DFT results

MoRh3Al2 (space group P4/mmm), (110) surface, 4.0 Å film
functional: PBEsol
WF: 4.79 eV

ScPtSn(11-20) (space group P6_3mc, no. 186), t_film = 9.0 Å
functional: PBEsol
WF: 4.44 eV

TaCu(110) (space group P4/nmm, no. 129), t_film = 7.9 Å
functional: r²SCAN
WF: 4.41 eV

TiSTe (space group P2/m, no. 10), isolated sheet, thickness of 4 layers
functional: r2SCAN+rVV10
WF: 5.21 eV

Fe4CoGa2(0001) (space group R-3m, no. 166), t_film = 17.4 Å
functional: PBEsol
WF: 4.36 eV

MgIn2As2, slab model of the (10-10) surface, approximately 10 Å thick, indexed in the ordered unit cell, with Ga on the outermost In sites
functional: HSE03
WF: 5.27 eV

CoPt2Cu(11-20) (space group R3m, no. 160), t_film = 6.7 Å
functional: PBEsol
WF: 4.90 eV

Mg4NiAu2 (space group R-3m), (10-10) surface, 6.4 Å film
functional: HSE06
WF: 3.60 eV

Pt8In(100) (space group I4/mmm, no. 139), t_film = 4.2 Å
functional: HSE12s
WF: 5.08 eV

LaAgCu, slab model of the (110) surface, around 8 Å in thickness, indices relative to the ordered structure's axes
functional: r²SCAN
WF: 2.36 eV

Sc5As4S(100) (space group I4/m, no. 87), t_film = 8.5 Å
functional: HISS
WF: 3.66 eV

Nb2W2Mo(110) (space group Fmm2, no. 42), t_film = 7.8 Å
functional: AM05
WF: 3.57 eV

RuCo2Ni2(100) (space group C2/m, no. 12), t_film = 7.2 Å
functional: AM05
WF: 4.71 eV

Ir2Ni(001) (space group Immm, no. 71), t_film = 11.7 Å
functional: optB88-vdW
WF: 4.57 eV

Ca6GaAl(100) (space group I4/mmm, no. 139), t_film = 7.9 Å
functional: HISS
WF: 3.02 eV

Co2Ga2Ge(10-10) (space group P-3m1, no. 164), t_film = 13.7 Å
functional: PBEsol
WF: 4.61 eV

NbAu4(001) (space group I4/mmm, no. 139), t_film = 10.2 Å
functional: r2SCAN+SOC
WF: 5.06 eV

LaPt2PdSi2(10-10) (space group P-3m1, no. 164), t_film = 10.9 Å
functional: PBEsol
WF: 4.59 eV

Ru2Co3Ni2 (space group Cm), (010) surface, 7.1 Å film
functional: PBEsol
WF: 4.97 eV

CrPd8(100) (space group I4/mmm, no. 139), t_film = 12.3 Å
functional: PBEsol
remark: not the ground state
WF: 4.89 eV

Sc4InAl(11-20) (space group P-6m2, no. 187), t_film = 7.4 Å
functional: r²SCAN
WF: 3.87 eV

InBi (space group Pmmn), (010) surface, 8.5 Å film
functional: LDA
remark: doubtful
WF: 4.45 eV

Ti5InBi2(100) (space group I4/mcm, no. 140), t_film = 10.6 Å
functional: PBEsol
WF: 4.17 eV

Mg6IrPd2(10-10) (space group P-3m1, no. 164), t_film = 7.9 Å
functional: r²SCAN
WF: 3.78 eV